First-principles data

Formula  Symmetry  System  Functional  Remark  Lowest eigenvalue of the elastic dipole tensor in charge state +2, with the Fermi level at the VBM (positive for lattice expansion) [eV]  Middle eigenvalue of the elastic dipole tensor, charge state +2, EF at the valence band maximum (positive for lattice expansion) [eV]  Highest elastic dipole principal value for the defect with charge +2, Fermi level at the top of the valence band (expansion positive) [eV]
4H-SiC  P6_3mc, hexagonal  F-Ga pair (F_C–Ga_Si), global-minimum configuration found for each charge state  DFT (r2SCAN)  not checked against measurements  6.3  12.3  12.7